formula, space group, theory, magnetic moment per atom [μB/atom]
Co1 Fe4 Mo5 O30 Sr10, P-1, r²SCAN+U, 0.0
La2 Y1, Pnma, r2SCAN, 0.0
B2 H8 Mn1, I4_1/acd, r2SCAN, 0.0
K3Na2OsO6, C2/m, r2SCAN, 0.0
L21 Ru2MnGe, -, r2SCAN, 0.0
Cr1 Mn1 Se4 V1, Cm, r2SCAN, 1.4
Cl8 In2 K1 U1, P2/m, r²SCAN+rVV10, 0.1
CaLaCrWO6, Pc, r²SCAN+U, 0.1
C16H24Mn2N2O10, P-1, r²SCAN+rVV10, 0.0
C2 Ca1 Cr1 O6, P-1, r²SCAN+U, 0.0
Cl13 Fe2, P-1, r²SCAN+U+rVV10, 0.0
SrVMoO6, P1, r²SCAN+U, 0.1
Cr1 Mo2 W3, Cmmm, r2SCAN, 0.0
PdPt5Ag2, I4/mmm, r2SCAN, 0.1
Co3 S8, R-3, r2SCAN, 0.1
Fe3 Ir1 Ni4, C2/m, r2SCAN, 1.6